ordered SnAs0.75P0.25 [Pm-3m, No. 221] by PBEsol (remark: doubtful) → volume 22.8 Å³/atom